First-principles data

Q: What does hybrid DFT (HSE06) give for C on O's site next to La on Al's site in α-Al2O3 (space group R-3c) (charge +1, spin 1/2, about C1 symmetry, nucleus: Al with 5 O at 1.83 to 1.98 Å and 1 C at 2.26 Å, 2.26 Å from the atom with the most spin) (remark: this charge is never the stable one)?
A: The e²qQ/h of ²⁷Al is -2.94 MHz, the EFG asymmetry parameter η is 0.60, the spin density integrated over the atom's Voronoi cell is 0.059 electrons, the Ns↑ − Ns↓ in the atom's PAW sphere is 0.008 electrons, the p-orbital spin population in the atom's PAW sphere is 0.016 electrons and the integrated d spin density inside the atomic PAW sphere is 0.008 electrons.

Q: What does r2SCAN on HSE06 geometries give for Co_Al in w-AlN (charge -1, spin 3/2, about C3v symmetry, nucleus: Al with 4 N at 1.86 to 1.90 Å, 3.07 Å from the atom with the most spin, mean of 3 alike)?
A: The e²qQ/h of ²⁷Al is -2.70 MHz and the spin density integrated over the atom's Voronoi cell is 0.004 electrons.